r2SCAN run on interstitial C in a stack of monoclinic HfO2(001) between Ti3AlC(001) electrodes, in the electrode's outer plane at interface 1, 7.5×10¹³ per cm² (remark: one site in one model) finished: length of the shortest bond formed by the C atom, with Al = 2.04 angstrom, QTAIM atomic charge of C = -2.57 e